Computed values

Formula, Space group, Case, Functional, Remark, Result
CoIrO₆Pt, P-31c, 193Ir Mössbauer resonance, r2SCAN meta-GGA, -, quadrupolar splitting for Ir 1.69 mm/s; main component V_zz of the EFG tensor at Ir 10.9 ×10²¹ V/m²; EFG asymmetry parameter η at the Ir site 0.00
Ba₃Hf₂O₇, I4/mmm, "Hf_Ba center, Wyckoff 4e, fractional coordinates (0, 0, 0.19), defect formation energy minimized over allowed chemical potentials", r2SCAN with HSE06 band edges, further charges may be stable, formation energy in the +1 charge state with the Fermi level at the valence band maximum 0.00 eV
Al₅HfIr, P4/mmm, -, r2SCAN meta-GGA, -, absolute value of the nuclear quadrupole coupling constant of iridium 178 MHz; highest zero-field quadrupole resonance frequency of the Ir nuclei 88.8 MHz
Ti5Au, Cmmm, -, r2SCAN meta-GGA, -, main component V_zz of the EFG tensor at Au 6.78 ×10²¹ V/m²; EFG asymmetry parameter η at the Au site 0.70; absolute value of the nuclear quadrupole coupling constant of gold 89.6 MHz; highest zero-field quadrupole resonance frequency of the Au nuclei 48.3 MHz
IrAs3, Im-3, -, r2SCAN meta-GGA, -, main component V_zz of the EFG tensor at Ir -2.56 ×10²¹ V/m²; EFG asymmetry parameter η at the Ir site 0.00; absolute value of the nuclear quadrupole coupling constant of iridium 50.6 MHz; highest zero-field quadrupole resonance frequency of the Ir nuclei 25.3 MHz
Ba5As3, P63/mcm, -, r2SCAN+rVV10, -, formation energy from the elements -1.3 eV atom⁻¹
Au₂La, I4₁/amd, -, r2SCAN meta-GGA, -, main component V_zz of the EFG tensor at Au -30.8 ×10²¹ V/m²; EFG asymmetry parameter η at the Au site 0.99
Mg₃O₈V₂, R-3m, "v_O center, 18h position, fractional coordinates 0.15, 0.85, 0.58, optimal growth conditions for forming this defect", r2SCAN with HSE06 band edges, further charges may be stable, ΔH_f (E_F = E_VBM + E_g/2) 1.45 eV
AlGePt₅, P4/mmm, -, r2SCAN meta-GGA, -, CIE b* -3
Au₂PdSr₅, I4/mcm, -, r2SCAN meta-GGA, -, main component V_zz of the EFG tensor at Au -13.0 ×10²¹ V/m²; EFG asymmetry parameter η at the Au site 0.34
Ca₂LaNbO₆, Pc, "V_Ca center, under growth conditions most conducive to the defect, on the 2a site at (0.23, 0.25, 0.75)", r2SCAN with HSE06 band edges, further charges may be stable, formation energy in the -1 charge state with the Fermi level at the valence band maximum 4.69 eV
B-terminated ScB₂(11−21) covered by Sb(0001), -, -, r2SCAN+rVV10, -, W_adh (upper limit 2 × metal surface energy) 0.70 J m-2